Simulation summary

compound & space group & case & method & remark & result \\
\hline
triclinic Ba3Al3N5 & P-1 & - & DFT-r2SCAN & - & conduction-band effective mass 1.25 m_0 \\
hexagonal ThCoGa & P-62m & - & DFT-r2SCAN & - & total magnetic moment per atom 0.0 μB/atom \\
patronite vanadium tetrasulfide & C2/c & (10-1) slab & r2SCAN+rVV10 & - & specific surface energy 0.2 J m-2 \\
tetragonal Sc4Co3Ru & P4/mmm & - & DFT-r2SCAN & - & largest local moment 1.26 μB; magnetic polarization J 0.00 T; absolute spin polarisation at the Fermi level 0.00 % \\
orthorhombic K2Zn5As4 & Cmcm & - & DFT-r2SCAN & - & volumetric mass density 4.96 g/cm3; energy above the convex hull of competing phases 2 meV atom⁻¹; cohesive energy 2.32 eV per atom \\
cubic LiPt7 & Fm-3m & - & DFT (LDA) & - & total magnetic moment per atom 0.0 μB/atom \\
rhombohedral Sc4Pt3Zn & R-3m & - & DFT-r2SCAN & - & total magnetic moment per atom 0.0 μB/atom \\
orthorhombic FeCoB2 & Pmc2_1 & - & DFT-r2SCAN & - & compression modulus 278 GPa \\
trigonal Ti2Nb3Mo4 & P-3m1 & (21-33) slab & DFT-r2SCAN & - & work function 3.8 eV \\
tetragonal ordered Mg0.25Hg0.25Zn0.5S & I-42m & - & a search for surface states (r2SCAN+rVV10) & may differ on a face or cut of like energy & calculated energy depth to which empty surface states extend into the bandgap 0.00 eV; calculated energy by which filled surface states extend into the bandgap 0.17 eV; calculated energy range of the band gap covered by surface states 0.17 eV \\
orthorhombic Tb2FeC4 & Ibam & - & r2SCAN+rVV10 & - & cell volume per atom 13 Å³/atom \\
Sc5Co4Ag & P4/mmm & - & r2SCAN+rVV10 & - & formation energy per atom -0.3 eV per atom \\
Sr16TaNb7O24N8 & Amm2 & - & DFT-HSE06 & - & calculated bandgap 1.5 eV \\
rhombohedral PtIrTe3 & R-3m & (0001) slab & RPBE & - & RPBE ΔE_ads(*O) 1.969 eV; E_ads of OOH (RPBE) 4.11 eV; RPBE ΔΔE_ads (O − OOH) -2.14 eV \\
orthorhombic CsYCdTe3 & Cmcm & - & the study of doping limits (r2SCAN, against HSE06's band edges) & - & n-type Fermi-level pinning position below the conduction band edge 0.41 eV; EF − EV at the p-type doping limit -0.18 eV \\
triclinic Ag40Au15Al & P1 & - & DFT-PBEsol & - & volumetric mass density 12.94 g/cm3; energy above the convex hull of competing phases 18 meV atom⁻¹; N(EF) 0.28 per eV per atom \\
chalcopyrite CuBSe2 & - & - & a fit to the RPA's screening (on r2SCAN's bands) & - & range-separation parameter of the model dielectric function 1.32 Å⁻¹ \\
MgCoAl4 & Pmma & (012) surface, no spin & DFT-r2SCAN & - & work function 4.3 eV \\
monoclinic Ca2GaGeN & P2_1/m & - & r2SCAN+rVV10 & - & compression modulus 63 GPa \\
triclinic KSnO2 & P-1 & - & DD-RSH-CAM with spin-orbit coupling & - & calculated bandgap 4.8 eV \\
monoclinic Cu2MgSiTeSe3 & Cm & - & r2SCAN+rVV10 & - & calculated bandgap 1.1 eV \\
orthorhombic Ti3Cu4Ga4 & Immm & - & DFT-r2SCAN & - & modulus of elasticity in shear 60 GPa; E 156 GPa \\
Pb4Sn11TaTe16 & Cm & (021) surface & r2SCAN+rVV10 & - & specific surface energy 0.3 J m-2 \\
Rb2Ga2Se3 & C2/m & - & r2SCAN+rVV10 & - & formation energy per atom -1.1 eV per atom \\